DFT results

bare (010) surface of β-Ga2O3, ligand transfer O* + BF3 → O-BF2* + F*, which hands F to a top Ga atom (originally bonded to 3 O), A = 1.37 nm² per surface cell by RPBE//r²SCAN+rVV10 (remark: not checked against measurements; the surface is metastable, as it has a lower form) => initial-state adsorption energy E_ads (negative values indicate binding) -1.26 eV, reaction energy relative to the separated reactants -1.78 eV
otherwise clean (110)-oriented GaSb surface, reaction PH3(g) + Cl* → PH2* + HCl(g) (exchange with a surface group; the molecule's H atom bonds to the surface group's Cl atom, and the rest of the molecule stays on the surface) at a surface Ga atom, neighbouring Sb site occupied by H, cell area 1.58 nm² by rev-vdW-DF2//r²SCAN+rVV10 (remark: not checked against measurements) => binding energy before reaction (negative if bound) -0.79 eV, reaction energy from separated reactants to separated products 0.71 eV, energy of the adsorbed products relative to the separated reactants, before desorption 0.24 eV, energy required to desorb the gaseous product 0.47 eV
α-cristobalite SiO2(101) with 4.9 Q3 silanols (single Si-OH) per nm², reaction O-Fe(acac)2* + H2O → O-Fe(OH)(acac)* + Hacac (co-reactant's ligand exchange; following O-H* + Fe(acac)3 → O-Fe(acac)2* + Hacac; the grafted Fe is bonded to one O of the surface), lateral cell area of 1.63 nm² by rev-vdW-DF2//r²SCAN+rVV10 (remark: not checked against measurements) => binding energy before reaction (negative if bound) -0.77 eV, reaction energy from separated reactants to separated products 0.62 eV, energy of the adsorbed products relative to the separated reactants, before desorption 0.08 eV, energy required to desorb the gaseous product 0.54 eV
fluorine-passivated wurtzite ZnO(10-10) with 11.9 fluorine atoms per nm², ligand transfer F* + SiF3Cl → Cl* + SiF4, which hands Cl to a top Zn atom (originally bonded to 4 F and 1 O), A = 1.34 nm² per surface cell by rev-vdW-DF2//r²SCAN+rVV10 (remark: not checked against measurements; the surface is metastable, as it has a lower form) => initial-state adsorption energy E_ads (negative values indicate binding) 0.10 eV, E_rxn for the most stable form of the surface found, isolated reactants to isolated products -1.06 eV
fluorine-terminated bixbyite-type In2O3(111) with a F surface density of 3.4 nm⁻², ligand transfer F* + SiBr4 → Br* + SiFBr3, which hands Br to a top In atom (originally bonded to 3 O and 3 F), A = 1.78 nm² per surface cell by rev-vdW-DF2//r²SCAN+rVV10 (remark: not checked against measurements; the reagent may bind far more strongly at the surface's O) => initial-state adsorption energy E_ads (negative values indicate binding) -0.70 eV
hydroxylated α-Al2O3(0001), with 15.3 bridging OH per nm², reaction O-AlMeCl* + O3 → O-AlCl(CH2-OOOH)* (oxidant's insertion; following O-H* + AlMe2Cl → O-AlMeCl* + CH4; the grafted Al is bonded to one O and two OH of the surface), 1.37 nm² cell by r²SCAN+rVV10 (remark: not checked against measurements) => binding energy before reaction (negative if bound) -0.53 eV, reaction energy from separated reactants to product -2.30 eV
bare Si0.5Ge0.5(100) with buckled dimers (p(2×2)), etch step SF4(g) → F (on 1 Si) + SF3 (on 1 Ge) (SF4 breaking its S-F bond), 1.22 nm² slab model by RPBE//r²SCAN+rVV10 (remark: not checked against measurements; one random arrangement of the alloy) => binding energy of the reactant to the surface (negative if bound) 0.14 eV, product energy relative to the separated reactants -2.75 eV
(111) surface of germanium with every outermost atom terminated by a single hydrogen atom, etch step (*Ge)GeH2F + HCl(g) → *GeH + GeH2ClF(g) (HCl breaking the last Ge-Ge back bond), 1.25 nm² slab model by HSE06-D3(BJ)//r²SCAN+rVV10 with a ωB97M-V cluster correction (remark: not checked against measurements) => binding energy of the reactant to the surface (negative if bound) -0.31 eV, reaction energy from separated reactants to separated products -0.09 eV, reaction energy before product desorption (relative to isolated reactants) -0.35 eV, E_des of the gaseous product 0.26 eV
4H-SiC(000-1), with one H on each top C atom, etch step H(g) → H (on the site's own C), with the surface's Si-C (the named bond) parted, which frees CH4 (the first reaction of H• near the C-Si back bond of (*Si)CH3; once the site has reacted with 2 H2), 0.98 nm² cell by r²SCAN+rVV10 (remark: not checked against measurements; on the hexagonally stacked one of this polytype's two terraces) => binding energy of the reactant to the surface (negative if bound) -0.09 eV, product energy relative to the separated reactants -2.78 eV
AlN(10-10) surface with one NH2 bonded to each topmost Al atom and one H to each topmost N atom, reaction N-AlMeCl* + NH2 → N-AlMe(NH2)* + Cl (ligand's substitution by a radical; following N-H* + AlMe2Cl → N-AlMeCl* + CH4; the grafted Al is bonded to one N and one NH2 of the surface), lateral cell size 0.93 nm² by r²SCAN+rVV10 (remark: not checked against measurements; no other adsorption site was searched) => initial-state adsorption energy ΔE_ads (negative if energetically favourable) -0.22 eV
(-111) face of β-ZrF4, ligand transfer F* + Al(CH3)3 → CH3* + AlF(CH3)2, which hands CH3 to a top Zr atom (originally bonded to 6 F), A = 1.80 nm² per surface cell by ωB97M-V//r²SCAN+rVV10 (remark: not checked against measurements) => initial-state adsorption energy E_ads (negative values indicate binding) -0.78 eV, reaction energy from the separated reactants to the separated products 0.33 eV, ΔE from separated reactants to adsorbed products, prior to desorption -1.20 eV, E_des(product) 1.53 eV
otherwise clean InP(111)A-2×2, reaction H2(g) + Cl* → H* + HCl(g) (exchange with a surface group; the molecule's H atom bonds to the surface group's Cl atom, and the rest of the molecule stays on the surface) at a surface In atom, a neighbouring P bears H, 1.80 nm² cell by ωB97M-V//r²SCAN+rVV10 (remark: not checked against measurements; that state lies past the path's highest saddle) => binding energy before reaction (negative if bound) -0.12 eV
hydroxylated hexagonal La2O3(0001) at a coverage of 10.0 OH per nm², reaction O-H* + SiH3(NiPr2) → O-SiH3* + HNiPr2 (first ligand exchange), lateral cell area of 1.20 nm² by rev-vdW-DF2//r²SCAN+rVV10 (remark: not checked against measurements) => binding energy before reaction (negative if bound) -0.68 eV, reaction energy from separated reactants to separated products -1.01 eV, energy of the adsorbed products relative to the separated reactants, before desorption -1.33 eV, energy required to desorb the gaseous product 0.32 eV
Ge(001) surface with a 2×1 surface unit cell and H termination, reaction BCl3(g) + H* → BCl2* + HCl(g) (exchange with a surface group; the two bonds swap partners) at a surface Sn atom next to Ge, lateral cell area of 2.56 nm² by rev-vdW-DF2//r²SCAN+rVV10 (remark: not checked against measurements) => binding energy before reaction (negative if bound) -0.39 eV, reaction energy from separated reactants to separated products 0.55 eV, energy of the adsorbed products relative to the separated reactants, before desorption 0.36 eV, energy required to desorb the gaseous product 0.19 eV
clean InAs(110) surface, etch step *InCl2 + Cl2(g) → *InCl2-Cl + Cl (on 1 As) (Cl2 splitting its Cl-Cl bond; once the site has reacted with 2 Cl2), A = 1.57 nm² per surface cell by HSE06-D3(BJ)//r²SCAN+rVV10 (remark: not checked against measurements) => initial-state adsorption energy E_ads (negative values indicate binding) -0.48 eV, overall reaction energy of the same dissociative step from non-interacting reactants to the most stable final state found (which may not be bonded as written) -2.61 eV
a-Si3N4 slab carrying 4.3 F and 4.3 NH per nm² of surface, etch step (*N)SiF3 + CH3F(g) → *N(CH3) + SiF4(g) (CH3F breaking the last Si-N back bond; once the site has reacted with 2 HF), initial d(Si-F) = 1.57, 1.58, 1.58 Å and d(Si-N) = 1.67 Å at the reacting Si, 1.67 Å bond broken, cell area 1.16 nm² by r²SCAN+rVV10 (remark: not checked against measurements; one patch of a glass that a learned potential made; one site of one small amorphous model; the surface is metastable, as it has a lower form) => binding energy of the reactant to the surface (negative if bound) -0.44 eV